Ta3Al2C (P4132)
functional: r2SCAN meta-GGA
magnetic moment: 0.00 μB/atom

AgCu2SbTe4 (I-4)
functional: r²SCAN+rVV10
formation energy: -0.04 eV/atom